Calculations on IrGdB<sub>4</sub> (Cmmm, #65) with r2SCAN yield a magnetic moment of 0.00 Bohr magnetons per atom.

Calculations on monoclinic W<sub>3</sub>Gd<sub>2</sub>O<sub>12</sub> with r2SCAN+U (remark: the magnetic order is undecided) yield a magnetic moment of 0.82 Bohr magnetons per atom.

With r2SCAN, we obtain for Ba4CuO5 (P21/m) a magnetic moment of 0.00 Bohr magnetons per atom.

With r2SCAN, we obtain for CuO (P4<sub>2</sub>/m, #84) a magnetic moment of 0.25 Bohr magnetons per atom.

With r2SCANh, we obtain for double perovskite NbDyBa<sub>2</sub>O<sub>6</sub> (remark: 4f moments left out) a magnetic moment of 0.00 Bohr magnetons per atom.

Calculations on Tl2Mn3Cl8 (R-3m) with r2SCAN+U+rVV10 (remark: the magnetic order is undecided) yield a magnetic moment of 0.00 Bohr magnetons per atom.

With r2SCAN+rVV10, we obtain for (C<sub>4</sub>H<sub>8</sub>O<sub>2</sub>)(Br<sub>2</sub>) (C2/m, #12) a magnetic moment of 0.00 Bohr magnetons per atom.

Calculations on TlMgLu (F-43m, #216) with r2SCAN yield a magnetic moment of 0.00 Bohr magnetons per atom.